Computed values

| Crystal | Case | Theory | Remark | Lowest principal value of the static dielectric constant κ | Intermediate principal static dielectric constant | Largest principal static dielectric constant |
|---|---|---|---|---|---|---|
| rutile cell of 16 TiO2 formula units in which 1 Al and 1 P occupy Ti sites | stress-free P1 phase, most stable arrangement tested, ideal rutile frame with a ≤ b, single-domain state at fixed strain and 0 K | r2SCAN+rVV10 with PBEsol's Born charges and ε∞ | this method missed its lab check; the rutile cell can't hold a distortion that may lower it; the cell is polar, so this may be a frozen ferroelectric's response; undoped rutile TiO2 comes out much too soft | 93.9 | 124 | 178 |
| perovskite phase of SrTiO3 | (110) film clamped to the lattice of BaSnO3, space group Cc, pseudocubic axes a ≤ b, single domain at 0 K and fixed strain | LDA | the same calculation in r2SCAN+rVV10 missed its lab check; the cell is polar, so this may be a frozen ferroelectric's response; omits the quantum motion that keeps real SrTiO3 non-polar | 25.5 | 43.8 | 76.2 |
| oxygen-deficient Al-doped rutile TiO2 (2 Ti-site Al and 1 O vacancy in 16 f.u.) | lowest arrangement found, (110) film strained 50% of the way to the lattice of IrO2, space group Cm, the ideal rutile cell's axes a ≤ b, single domain at 0 K and fixed strain | GGA-PBEsol | the same calculation in r2SCAN+rVV10 missed its lab check; the rutile cell can't hold a distortion that may lower it; for one orientation of the dopants; the cell is polar, so this may be a frozen ferroelectric's response; undoped rutile TiO2 comes out much too soft | 66.5 | 79.5 | 85.3 |
| RP-type layered perovskite Ca3Zr2O7 | (001) film at 0% biaxial strain, space group Cmc21, the ideal Ruddlesden-Popper cell's axes a ≤ b, single domain at 0 K and fixed strain | GGA-PBEsol | not checked against measurements | 23.7 | 28.1 | 29.7 |
| SrTiO3-based perovskite alloy with 1 La on the Sr sublattice and 1 Al on the Ti sublattice per 4 formula units | most stable ordering in the search, (001) layer under +2% equibiaxial strain, P1 phase, a ≤ b along the pseudocubic axes, evaluated for one domain at constant strain and 0 K | r2SCAN+rVV10 with PBEsol's Born charges and ε∞ | this method missed its lab check; functionals disagree on how polar it is; for one orientation of the dopants; the cell is polar, so this may be a frozen ferroelectric's response; omits the quantum motion that keeps real SrTiO3 non-polar | 50.9 | 144 | 230 |
| perovskite CaTiO3 with 7 Zr for Ti in 8 formula units | one quasi-random cell, stress-free, space group P-1, pseudocubic axes a ≤ b ≤ c, single domain at 0 K and fixed strain | r2SCAN+rVV10 with PBEsol's Born charges and ε∞ | this method missed its lab check; r2SCAN+rVV10 overestimates undoped CaTiO3's permittivity | 45.8 | 48.0 | 79.0 |
| RP-type layered perovskite Sr3Ti2O7 | (001) film at +3% biaxial strain, space group Cmc21, the ideal Ruddlesden-Popper cell's axes a ≤ b, single domain at 0 K and fixed strain | GGA-PBEsol | the same calculation in r2SCAN+rVV10 missed its lab check; the cell is polar, so this may be a frozen ferroelectric's response | 22.1 | 41.3 | 62.9 |
| superlattice of alternating rutile TiO2 and HfO2 layers in the (110) orientation | 1 and 1 cation planes in turn, stress-free, space group Pm, the ideal rutile cell's axes a ≤ b, single domain at 0 K and fixed strain | GGA-PBEsol | the same calculation in r2SCAN+rVV10 missed its lab check; the cell is polar, so this may be a frozen ferroelectric's response; undoped rutile TiO2 comes out much too soft | 27.2 | 45.7 | 134 |
| CaTiO3-based perovskite alloy with 1 Ta on the Ti sublattice and 1 N on the O sublattice per 8 formula units | most favorable arrangement found, cell and ions relaxed, space group P1, pseudo-cubic axes with a ≤ b ≤ c, monodomain fixed-strain response at 0 K | r2SCAN+rVV10 with PBEsol's Born charges and ε∞ | this method missed its lab check; functionals disagree on how polar it is; the cell is polar, so this may be a frozen ferroelectric's response; r2SCAN+rVV10 overestimates undoped CaTiO3's permittivity | 134 | 227 | 265 |
| TiO2 (rutile phase, 8-f.u. supercell, 1 Ti replaced with Sn) | coherent epitaxial (101) film on RuO2 substrate, space group P-1, parent rutile axes, single-domain state at 0 K, strain held fixed | r2SCAN+rVV10 with PBEsol's Born charges and ε∞ | this method missed its lab check; a very soft mode makes the permittivity uncertain normal to the film; functionals disagree on whether it's polar; for one orientation of the dopants; undoped rutile TiO2 comes out much too soft | 140 | 162 | 940 |
| anatase TiO2 with 4 Te for Ti in 8 formula units | one quasi-random cell, stress-free, space group P1, the ideal anatase cell's axes a ≤ b, single domain at 0 K and fixed strain | r2SCAN+rVV10 with PBEsol's Born charges and ε∞ | this method missed its lab check; the anatase cell is partly reconstructed; functionals give different forms of the anatase cell; the cell is polar, so this may be a frozen ferroelectric's response | 21.1 | 25.4 | 45.1 |